1. As substituting for Si at the Σ7 (321)[-111] symmetric tilt grain boundary in diamond-cubic Si, substituting for Si 0.2 Å from the boundary plane, charge +1, one solute atom per 1.66 nm²: DFT (r2SCAN) (remark: not checked against measurements; no finite-size charge correction) segregation energy relative to a substitutional site in bulk Si (negative = favorable segregation) -0.13 eV